Task: estimate the r2SCAN meta-GGA result for B substituting for C (2-fold site) in CsC2N5 (C2/c) (1 in 8).
Answer: cell length a 8.462 Å, unit-cell parameter b 11.15 Å, cell length c 6.902 Å, average distance from the dopant site to its nearest neighbor 1.308 Å and relative change in volume per atom 0.583 %

Task: estimate the HSE06 hybrid DFT result for V_Hg⁰ (site 4 of 7) in Hg7ZnSe3Te5 (Cm, monoclinic) (supercell size: 48 atoms).
Answer: calculated highest occupied to lowest unoccupied eigenvalue gap 0.000 eV

Task: estimate the r²SCAN+rVV10 result for Sr2PbSnO6 (P21/c).
Answer: reciprocal of the direction-averaged inverse hole effective mass 2.166 m0

Task: estimate the SCAN+rVV10 result for S_P (site 3 of 3) in B5P3AsSb (R3m, rhombohedral) (1-in-12 replacement) (remark: doubtful: it includes the strain energy of another functional's geometry).
Answer: substitution energy 1.63 eV

Task: estimate the DFT-LDA result for Sr_W in W2B (I4/mcm, tetragonal) (1-in-16 replacement).
Answer: DOS within ~0.4 eV of EF 0.520 states/eV per atom

Task: estimate the HSE06 hybrid DFT result for a TaMo3(100) slab (C2/m, monoclinic) (4.7 Å slab) (remark: doubtful: it includes the strain energy of another functional's geometry).
Answer: E_surf 3.72 J/m²

Q: What does r²SCAN-L give for V_Ga⁰ (site 1 of 2) in In2GaN3 (R3, rhombohedral) (supercell size: 24 atoms)?
A: The M_tot per cell is 3 μB and the largest atomic spin magnetic moment is 0.577 μB.

Q: What does HSE06 hybrid DFT give for a Ca2Pd2Bi(010) slab (C2/c, monoclinic) (5.6 Å slab) (remark: doubtful)?
A: The DOS within ~0.2 eV of EF is 0.282 states/eV per atom.